DFT results

Ru2Co2Cu2AlGa in P4mm / GGA-PBEsol / magnetic moment per atom: 0.42 μB/atom
Mg3ZnV2O8 in R-3m, +2.4% uniaxial strain along [0001] / r²SCAN / V/N: 10.5 Å³ per atom
MgCd2WN4 in I-42m / GGA-PBEsol / V/N: 14.4 Å³ per atom
Bi2SnO5 in Cmc2_1 / GGA-PBEsol / optical transition energy (median): 6.077 eV
PbAgTeF in P4/nmm / HSE / calculated lowest direct bandgap: 2.191 eV
C6H2B2Cl2O4 in P-1 / r²SCAN / calculated lowest direct bandgap: 3.806 eV
VMnIrAu in Pmmm / GGA-PBEsol (remark: doubtful) / K_0: 217 GPa
NaLaIn2Cl6 in R3 / GGA-PBEsol / Hill shear modulus: 4.70 GPa / VRH-averaged elastic modulus E: 12.85 GPa / C11: 27.96 GPa / C12: 20.27 GPa / C13: 12.11 GPa
MgAg2SiTe4 in I-42m, -1.5% uniaxial strain along [110] / N12 / V/N: 30.5 Å³ per atom
Nb2MoNi in P4/mmm / r²SCAN / mass per unit volume: 9.102 g/cm3 / average nearest-neighbor distance: 2.716 Å / unit-cell parameter a: 3.219 Å / unit cell dimension c: 5.992 Å / ⟨d⟩ from the Ni site to its 14 NNs: 2.895 Å
Cs2SeI6 in Fm-3m / N12 / heat of formation: -0.70 eV per atom
cesium hexabromobismuthate(III) in Fm-3m / r²SCAN / unit-cell parameter a: 12.43 Å / mass per unit volume: 3.756 g/cm3 / average nearest-neighbor distance: 3.212 Å